SiO2 molecular sieve with the ATO structure at 1 bar and 310 K
functional: PBE-D3(BJ)
energy with respect to the quartz polymorph: 8.5 kJ/mol per T